Sb substituting for Ge in Cr3Ge [Pm-3n] (1 in 8) was studied in r2SCAN+rVV10+SOC, where its mean density of states in a window of roughly ±0.4 eV centred on E$_F$ equals 0.739 states/eV per atom. PdCeSb [#194] was studied in r2SCAN meta-GGA, where its mean density of states in a window of roughly ±0.4 eV centred on E$_F$ equals 0.660 states/eV per atom, its near-E$_F$ spin polarization equals 64.69 % and its maximum site-projected spin moment equals 0.979 μ_B. Measurements on PdCeSb (phase not stated) find an ordered moment of 0.9 μB (for Ce, low temperature).